DFT results

formula & space group & system & functional & remark & result \\
\hline
AgMg$_{2}$GaSe$_{4}$ & Pmn2$_{1}$ & - & DFT (r2SCAN) & - & bulk modulus 53 GPa \\
SmMo6S8 & R-3 & (01-12) surface & DFT (r2SCAN) & - & work function 5.13 eV \\
AgAl$_{5}$Te$_{8}$ & P-42m & - & strained cells' stresses (r2SCAN+rVV10) & - & longitudinal modulus, as AMSET was given it 59 GPa \\
MgRuO$_{4}$ & P2/c & - & hybrid DFT (HSE06) & - & calculated least direct gap 1.46 eV; calculated band gap with spin-orbit coupling 1.37 eV \\
ScInTe3 & R3m & - & MPB, on r2SCAN with the gap of HSE06 & the shortest wavelength that was tried & shortest wavelength at which a waveguide's dispersion is anomalous 1098 nm \\
Li$_{2}$AgGa$_{2}$ & R-3m & - & DFT (r2SCAN) & - & shear modulus 32 GPa; Young's modulus 80 GPa \\
AgAlSeS & Cc & - & HSE06+D3 & - & magnetic moment 0.00 μB per atom \\
NaPt$_{2}$Se$_{3}$ & P6$_{3}$mc & - & hybrid DFT (HSE06) & - & lattice thermal conductivity in its best direction at 300 K by the Boltzmann equation in HSE06 3.41 W/(m K) \\
BeB$_{2}$C$_{2}$ & Pmmn & - & DFT (r2SCAN) & - & magnetic moment 0.00 μB per atom \\
Hf$_{3}$C$_{2}$O & C2/m & - & DFT-PBEsol & - & density 13.19 g/cm³; energy above competing phases 22 meV/atom; states at Fermi level 0.25 per eV per atom \\
Ba$_{6}$Ni$_{5}$O$_{15}$ & R32 & - & r2SCAN with the gap of HSE06, with independent particles & - & film's extinction coefficient k at 193 nm 1.11; film's refractive index n at 193 nm 2.10; thickness for an optical density of 3 at 193 nm 95 nm \\
ilmenite sodium niobate & - & (0001) facet & DFT (r2SCAN) & - & ionization energy 5.58 eV \\
BiCuPtS3 & P212121 & - & DFT (r2SCAN) & - & magnetic moment 0.00 μB per atom \\
Cu$_{2}$ZnSnSe$_{2}$S$_{2}$ & Pmn2$_{1}$ & (0 1 0) facet & DFT (r2SCAN) & - & ionization energy 5.03 eV \\
ScAlCO & R-3m & - & DFT (r2SCAN) & - & magnetic moment 0.00 μB per atom \\
AgAuCl$_{4}$ (silver tetrachloroaurate) & C2/c & - & optB86b-vdW & - & density 5.11 g/cm³; energy above competing phases -42 meV/atom \\
Fe$_{2}$Ga & Pnma & - & r2SCAN+DMFT at 600 K with a fixed double counting & - & resistivity's change with a tenth of the assumed scattering rate 4 %; paramagnet's power factor at 600 K by DMFT 0.1 μW/(cm K²); paramagnet's electronic thermal conductivity at 600 K by DMFT 10.9 W/(m K) \\
Nb$_{13}$Pd$_{3}$ & R-3m & - & DFT (r2SCAN) & - & density 9.16 g/cm³; energy above competing phases 41 meV/atom; cohesive energy 6.08 eV/atom; states at Fermi level 0.89 per eV per atom \\
FeGa$_{2}$Al$_{6}$ & P-62m & - & r2SCAN+rVV10 & - & density 4.30 g/cm³; energy above competing phases 53 meV/atom; cohesive energy 3.77 eV/atom; states at Fermi level 0.23 per eV per atom \\
HfTa2N & I4/mmm & - & DFT (r2SCAN) & - & magnetic moment 0.00 μB per atom \\
Sc$_{5}$GeS$_{4}$ & I4/m & - & r2SCAN, from the Fermi surface & - & mean plasma frequency 4.71 eV \\
CaMnGe & P4/nmm & (0 0 1) facet & DFT (r2SCAN) & - & surface energy 0.52 J/m² \\
Bi$_{3}$VO$_{7}$ & P-1 & - & DD-RSH-CAM with spin-orbit coupling & - & calculated excess of the least direct gap over the band gap by DD-RSH-CAM 0.02 eV \\
Li$_{2}$Ti$_{12}$O$_{25}$ & P1 & - & HSE06, of the electrons alone, at long wavelengths & - & birefringence 0.214; refractive index 2.095 \\
MgSn2O3 & Cmcm & temperature: 300, mass of: Mg, mass: 40.1 & Boltzmann equation in r2SCAN+rVV10, with Mg's mass set to 40.1 & - & mean lattice thermal conductivity at 300 K by the Boltzmann equation in r2SCAN, with one element's mass changed 6.40 W/(m K); lattice thermal conductivity in its best direction at 300 K by the Boltzmann equation in r2SCAN, with one element's mass changed 10.86 W/(m K); lattice thermal conductivity in its worst direction at 300 K by the Boltzmann equation in r2SCAN, with one element's mass changed 2.29 W/(m K); ratio of the best direction's lattice thermal conductivity to the worst's at 300 K by the Boltzmann equation in r2SCAN, with one element's mass changed 4.74; mean lattice thermal conductivity with one isotope of each element at 300 K by the Boltzmann equation in r2SCAN, with one element's mass changed 6.51 W/(m K); mean width of the phonons, as a share of their frequency, at 300 K by the Boltzmann equation in r2SCAN, with one element's mass changed 2.50 % \\
Gd$_{2}$ReO$_{5}$ & P4/n & temperature: 300 & Boltzmann equation in PET-OMat, on a structure that the potential relaxed and DFT didn't & without scattering by spins & mean lattice thermal conductivity at 300 K by the Boltzmann equation in a learned potential 1.96 W/(m K); lattice thermal conductivity in its best direction at 300 K by the Boltzmann equation in a learned potential 2.36 W/(m K); lattice thermal conductivity in its worst direction at 300 K by the Boltzmann equation in a learned potential 1.76 W/(m K); ratio of the best direction's lattice thermal conductivity to the worst's at 300 K by the Boltzmann equation in a learned potential 1.33; mean lattice thermal conductivity with one isotope of each element at 300 K by the Boltzmann equation in a learned potential 1.97 W/(m K); lattice thermal conductivity along a at 300 K by the Boltzmann equation in a learned potential 1.76 W/(m K) \\
Sc$_{5}$Pt$_{2}$Sb & I4/mcm & - & DFT (r2SCAN) & - & width of the hyperbolic range of photon energy 0.00 eV; chroma C* 10; lightness L* 71; redness a* 9; yellowness b* 5; least plasma energy over polarisations 1.57 eV \\
Mn10Ge3Si3 & P-62m & (10-12) surface & DFT (r2SCAN) & - & surface energy 1.42 J/m² \\
Fe$_{2}$Rh$_{5}$Si & Pbam & - & r2SCAN, with independent particles & - & film's extinction coefficient k at 248 nm 2.37; film's refractive index n at 248 nm 1.42 \\
HfTeO$_{5}$ & C2/c & start: r²SCAN, carriers: electrons & G₀W₀@r2SCAN & - & electron mass by G0W0, in the lightest direction 0.35 mₑ; electron mass by G0W0, in the heaviest direction 1.17 mₑ; assured density-of-states mass of the electrons by G0W0 0.62 mₑ; complexity factor of the electrons by G0W0 1.2; assured complexity factor of the electrons by G0W0 1.2 \\
LiMnVO$_{4}$ & Cmcm & temperature: 300, mass of: Li, mass: 63.5 & Boltzmann equation in r2SCAN+U, with Li's mass set to 63.5 & without scattering by spins & mean lattice thermal conductivity at 300 K by the Boltzmann equation in r2SCAN+U, with one element's mass changed 3.58 W/(m K); lattice thermal conductivity in its best direction at 300 K by the Boltzmann equation in r2SCAN+U, with one element's mass changed 4.32 W/(m K); lattice thermal conductivity in its worst direction at 300 K by the Boltzmann equation in r2SCAN+U, with one element's mass changed 2.90 W/(m K); ratio of the best direction's lattice thermal conductivity to the worst's at 300 K by the Boltzmann equation in r2SCAN+U, with one element's mass changed 1.49; mean lattice thermal conductivity with one isotope of each element at 300 K by the Boltzmann equation in r2SCAN+U, with one element's mass changed 3.63 W/(m K); lattice thermal conductivity along a at 300 K by the Boltzmann equation in r2SCAN+U, with one element's mass changed 2.90 W/(m K) \\
InGeSe & R-3m & - & r2SCAN+rVV10 & - & electron mass in the lightest direction 0.06 mₑ; electron mass in the heaviest direction 0.07 mₑ; electrons' distance to the next band at their edge 0.93 eV; electrons' least distance to the next band, among the states near their edge 0.87 eV; distance from the electrons' edge to the other spin's 0.00 eV; hole mass in the lightest direction 0.08 mₑ \\